First-principles data

NiAlCr4S8 [F-43m, No. 216] | r²SCAN | nearest neighbours (Ni–S): 2.23 Å | nearest neighbours (Al–S): 2.27 Å | nearest neighbours (Cr–S): 2.37 Å
alpha-silver(II) sulphate [C2/c, No. 15] | r²SCAN | nearest neighbours (S–O): 1.48 Å | nearest neighbours (Ag–O): 2.13 Å
BaPbF6 [R-3] | r²SCAN | nearest neighbours (Pb–F): 2.08 Å | nearest neighbours (Ba–F): 2.80 Å
LiTaSiO5 [C2/c, No. 15] | r²SCAN | nearest neighbours (Si–O): 1.63 Å | nearest neighbours (Li–O): 1.91 Å | nearest neighbours (Ta–O): 1.95 Å
LaAuS2 [Pnnm, No. 58] | r2SCAN+rVV10 | nearest neighbours (Au–S): 2.32 Å | nearest neighbours (La–S): 2.91 Å
thorium monosulphide [Fm-3m, No. 225] | r²SCAN | nearest neighbours (Th–S): 2.86 Å
cubic perovskite potassium trifluoronickelate | r2SCAN+U | nearest neighbours (Ni–F): 2.01 Å | nearest neighbours (K–F): 2.84 Å
TmAgS2 [I41md] | r²SCAN | nearest neighbours (Tm–S): 2.67 Å | nearest neighbours (Ag–S): 2.68 Å
spinel Lu2MgSe4 | r2SCAN+rVV10 | nearest neighbours (Mg–Se): 2.58 Å | nearest neighbours (Lu–Se): 2.79 Å
AgSe2O5 [C2/c] | r2SCAN+rVV10 | nearest neighbours (Se–O): 1.67 Å | nearest neighbours (Ag–O): 2.12 Å
NdRuAsO [P4/nmm, No. 129] | r²SCAN | nearest neighbours (Nd–O): 2.35 Å | nearest neighbours (Ru–As): 2.42 Å
magnesium tin nitride [I-42d, No. 122] | r²SCAN | nearest neighbours (Sn–N): 2.07 Å | nearest neighbours (Mg–N): 2.10 Å